Computed values

DFT-r2SCAN run on trigonal BeOs3V2 [P-3m1], spin polarization neglected finished: G-modulus = 159 GPa, modulus of elasticity in tension = 406 GPa
DFT-HSE06 run on orthorhombic Ba2Na2OTe2 [Pccm] finished: calculated band gap Eg = 2.50 eV
DFT-r2SCAN run on orthorhombic NpCsO4 [Pbam], spin polarization neglected finished: formation enthalpy = -2.63 eV atom⁻¹
DFT-PBE run on tetragonal Al7Pd2Re11 [P4/mmm] finished: theoretical density = 14.08 g/cm3, DOS at the Fermi level = 0.49 per eV per atom
DFT-r2SCAN run on orthorhombic Fe2CaSe4 [Cmmm] finished: largest atomic magnetic moment = 3.46 Bohr magnetons, magnetization = 0.00 T, FM stabilisation energy against the most favourable competing order = -277 meV per magnetic atom
r2SCAN+U run on monoclinic Co2Rb3O5 [Cm] (remark: the magnetic order is undecided) finished: largest atomic magnetic moment = 2.87 Bohr magnetons, magnetization = 0.05 T, FM stabilisation energy against the most favourable competing order = -276.3 meV per magnetic atom
r2SCANh run on triclinic Co2F7 [P1] finished: formation enthalpy = -2.00 eV atom⁻¹
DFT-r2SCAN run on orthorhombic Pb2IF3 [Cmcm] finished: electronic part of the relative permittivity at the r²SCAN level = 3.98
DFT-r2SCAN run on cubic ZrPa3S4 [Pm-3m] finished: volume = 20.1 Å³/atom
r2SCAN+rVV10 run on tetragonal WOBr4 (tungsten tetrabromide oxide) [I4] finished: theoretical density = 5.50 g/cm3, signed distance to the hull of all other phases (positive above) = -31 meV per atom, atomization energy per atom = 3.86 eV atom⁻¹
DFT-PBEsol run on trigonal Ca2SrN2 [P-3m1] finished: formation enthalpy = -0.75 eV atom⁻¹
the learned potential PET-MAD, at its own relaxed structure and not DFT's run on monoclinic ScSb2S4I [P2_1/m] finished: volume after relaxation with a machine learning potential = 29.46 Å³/atom, ML-potential energy of formation for structures optimised with the same potential = -0.890 eV atom⁻¹, ML-potential decomposition energy (negative if stable, all structures relaxed with the same potential) = 27 meV per atom